{"compound": "monoclinic Ba2Ni2In", "space_group": "C2/m", "method": "r2SCAN+rVV10", "shortest Ni–In bond length [angstrom]": 2.59, "shortest Ba–Ni bond length [angstrom]": 2.91}
{"compound": "NaCl2F8", "space_group": "C2/c", "method": "r2SCAN", "shortest Cl–F bond length [angstrom]": 1.70, "shortest Na–F bond length [angstrom]": 2.30}
{"compound": "monoclinic La2CuSi2", "space_group": "C2/m", "method": "r2SCAN", "shortest Si–Si distance [angstrom]": 2.40, "shortest Cu–Si bond length [angstrom]": 2.43, "shortest La–Si bond length [angstrom]": 3.10, "shortest La–Cu bond length [angstrom]": 3.12}
{"compound": "Ba5Sr2", "space_group": "C2/m", "method": "r2SCAN", "shortest Sr–Sr distance [angstrom]": 4.29, "shortest Ba–Sr bond length [angstrom]": 4.30}
{"compound": "tetragonal MgCoFeO4", "space_group": "P4122", "method": "r2SCAN+U", "shortest Fe–O bond length [angstrom]": 1.89, "shortest Co–O bond length [angstrom]": 1.92, "shortest Mg–O bond length [angstrom]": 2.04}
{"compound": "K6OCl3", "space_group": "R-3c", "method": "r2SCAN+rVV10", "shortest K–O bond length [angstrom]": 2.55, "shortest K–Cl bond length [angstrom]": 3.20}
{"compound": "C14H16CoO9", "space_group": "P-1", "method": "r2SCAN+rVV10", "shortest H–O bond length [angstrom]": 0.97, "shortest H–C bond length [angstrom]": 1.08, "shortest C–O bond length [angstrom]": 1.25, "shortest C–C distance [angstrom]": 1.37, "shortest Co–O bond length [angstrom]": 2.05}
{"compound": "monoclinic SrV6O11", "space_group": "P21/m", "method": "r2SCAN+U", "shortest V–O bond length [angstrom]": 1.75, "shortest Sr–O bond length [angstrom]": 2.70}
{"compound": "trigonal Sr3Fe(CN)3", "space_group": "P-3", "method": "r2SCAN", "shortest C–N bond length [angstrom]": 1.24, "shortest Fe–C bond length [angstrom]": 1.77, "shortest Sr–N bond length [angstrom]": 2.56}
{"compound": "IrMoSe4", "space_group": "P1", "method": "r2SCAN+rVV10", "shortest Mo–Se bond length [angstrom]": 2.40, "shortest Ir–Se bond length [angstrom]": 2.46}
{"compound": "triclinic C26H22Cl2IrN6", "space_group": "P-1", "method": "r2SCAN+rVV10", "shortest N–H bond length [angstrom]": 1.02, "shortest C–H bond length [angstrom]": 1.08, "shortest N–N distance [angstrom]": 1.30, "shortest C–N bond length [angstrom]": 1.31, "shortest C–C distance [angstrom]": 1.38, "shortest Ir–N bond length [angstrom]": 2.00}
{"compound": "tetragonal La2RhAl4Ge2", "space_group": "I4/mmm", "method": "r2SCAN", "shortest Rh–Al bond length [angstrom]": 2.52, "shortest Al–Ge bond length [angstrom]": 2.80, "shortest La–Ge bond length [angstrom]": 3.10}
{"compound": "monoclinic Rb2MgPaS4", "space_group": "P2/m", "method": "r2SCAN+rVV10", "shortest Mg–S bond length [angstrom]": 2.70, "shortest Pa–S bond length [angstrom]": 2.71, "shortest Rb–S bond length [angstrom]": 3.27}
{"compound": "monoclinic Ba8As3P2", "space_group": "P2/m", "method": "r2SCAN+rVV10", "shortest Ba–P bond length [angstrom]": 3.08, "shortest Ba–As bond length [angstrom]": 3.16}
{"compound": "BiMnO3", "space_group": "Pnma", "method": "r2SCAN+U", "shortest Mn–O bond length [angstrom]": 1.93, "shortest Bi–O bond length [angstrom]": 2.31}
{"compound": "triclinic CaAg6F12", "space_group": "P-1", "method": "r2SCAN", "shortest Ag–F bond length [angstrom]": 2.07, "shortest Ca–F bond length [angstrom]": 2.20}
{"compound": "tetragonal Ba5Si2As", "space_group": "I4/mcm", "method": "r2SCAN", "shortest Si–Si distance [angstrom]": 2.49, "shortest Ba–Si bond length [angstrom]": 3.39, "shortest Ba–As bond length [angstrom]": 3.59}
{"compound": "monoclinic Fe5O8", "space_group": "C2/m", "method": "r2SCAN", "shortest Fe–O bond length [angstrom]": 1.78}
{"compound": "orthorhombic Mn2ZnGa", "space_group": "Pmmn", "method": "r2SCAN", "shortest Mn–Ga bond length [angstrom]": 2.66, "shortest Mn–Zn bond length [angstrom]": 2.66}
{"compound": "RbCl2F8", "space_group": "C2/m", "method": "r2SCAN", "shortest Cl–F bond length [angstrom]": 1.74, "shortest Rb–F bond length [angstrom]": 3.06}
{"compound": "triclinic (O2)FeF6", "space_group": "P-1", "method": "r2SCAN+rVV10", "shortest O–O distance [angstrom]": 1.14, "shortest Fe–F bond length [angstrom]": 1.73}
{"compound": "Rb5Re2N6", "space_group": "C2/c", "method": "r2SCAN", "shortest Re–N bond length [angstrom]": 1.77, "shortest Rb–N bond length [angstrom]": 2.86}
{"compound": "tetragonal Y4Pd2O", "space_group": "I4/mmm", "method": "r2SCAN", "shortest Y–O bond length [angstrom]": 2.33, "shortest Y–Pd bond length [angstrom]": 2.70}
{"compound": "triclinic PaSe4Br6", "space_group": "P-1", "method": "r2SCAN+rVV10", "shortest Se–Se distance [angstrom]": 2.35, "shortest Pa–Br bond length [angstrom]": 2.67}